Simulation summary

Ir2BeSi [P4/mmm]
functional: DFT (r2SCAN)
elastic shear modulus: 108 GPa
Young's modulus of elasticity: 288 GPa